HSE gives the (010) facet of Ni5Ru in Pmmn, No. 59 (slab thickness = 7.5 Å) a WF of 4.32 eV.